First-principles data

stannite Cu2HgGeS4 [I-42m] (-2.25% uniaxial strain along [110]) was studied in PBE0, where its calculated band gap equals 1.9 eV. When unstrained Cu2HgGeS4 (high-temperature orthorhombic, Pmn21) is measured, the band gap is 1.6 eV.

CsNO₃ (cesium nitrate) [Pmmn] (under biaxial strain of +2% in the (100) plane) was studied in GGA-PBEsol, where its calculated band gap equals 3.2 eV.